First-principles data

carbon interstitial in the subsurface region of NiAl(100) (Al-terminated), 1.5 C atoms/nm², most stable site up to 2.15 Å deep by RPBE on rescaled rev-vdW-DF2 geometries (remark: the same calculation in rev-vdW-DF2 missed its lab check on pure metals; a host atom moved far off its site; metastable, as a structure with a displaced host atom lies lower) -> energy with respect to surface-adsorbed C 2.14 eV